We ran PBEsol on a (100)-oriented Ta₇Mo surface (I4/mmm) (d_slab = 4.6 Å) and found that its surface energy γ is 2.70 J m-2.
We ran r2SCAN+rVV10 on a (112̄0)-oriented Zr₂TaSiC₄ surface (P3m1) (d_slab = 8.5 Å) and found that its surface energy γ is 1.77 J m-2.
We ran PBEsol on the (010) surface of Ca2GaSi (Amm2) (13.2 Å film) and found that its surface energy γ is 1.02 J m-2.
When a (101̄0)-oriented FeNi₂ surface (P6̄2m) (d_slab = 11.7 Å) is calculated with r2SCAN (remark: doubtful: it includes the strain energy of another functional's geometry), the surface energy γ is 2.23 J m-2.
When the (10-10) surface of Sc2Se (P63/mmc) (9.2 Å film) is calculated with PET-OMat-S (machine-learned potential), the surface energy γ is 1.04 J m-2.
We ran BEEF-vdW on the (10-10) surface of Ni2Zn2Ge (P-3m1) (10.2 Å film) (remark: doubtful: it includes the strain energy of another functional's geometry) and found that its surface energy γ is 1.41 J m-2.
When a (110)-oriented RhPd₄Ni₄ surface (I4/mmm) (d_slab = 5.6 Å) is calculated with r2SCAN, the surface energy γ is 1.75 J m-2.
We ran r2SCAN on a (100)-oriented Hf₆MoAl surface (I4/mmm) (d_slab = 4.5 Å) and found that its surface energy γ is 1.79 J m-2.
We ran r2SCAN on a (001)-oriented Sr₂Pd surface (Pnma) (d_slab = 9.6 Å) and found that its surface energy γ is 0.38 J m-2.
We ran rSCAN on a (100)-oriented CaBiS₂Br surface (C2/m) (d_slab = 13.2 Å) (remark: doubtful: it includes the strain energy of another functional's geometry) and found that its surface energy γ is 0.35 J m-2.
We ran LAK on a (112̄0)-oriented SrMg₂H₆ surface (P3̄1m) (d_slab = 10.2 Å) (remark: doubtful: it includes the strain energy of another functional's geometry) and found that its surface energy γ is 0.54 J m-2.
We ran HSE12 on the (101) surface of Sc2BiO2 (I4/mmm) (3.5 Å film) (remark: doubtful: it includes the strain energy of another functional's geometry) and found that its surface energy γ is 0.82 J m-2.
When a (112̄0)-oriented InSbSe₂ surface (R3̄m) (d_slab = 14.6 Å) is calculated with PET-OMAD-S (machine-learned potential), the surface energy γ is 0.38 J m-2.
We ran vdW-DF3-opt1 on a (010)-oriented BaAsF surface (C2/m) (d_slab = 6.7 Å) (remark: doubtful: it includes the strain energy of another functional's geometry) and found that its surface energy γ is 0.44 J m-2.
When the (100) surface of Ca6AuAg (I4/mmm) (7.8 Å film) is calculated with PBEsol, the surface energy γ is 0.58 J m-2.
When a (010)-oriented Sr₂Ni₂Sn₂N surface (C2/m) (d_slab = 4.2 Å) is calculated with SevenNet-l3i5 (machine-learned potential), the surface energy γ is 0.69 J m-2.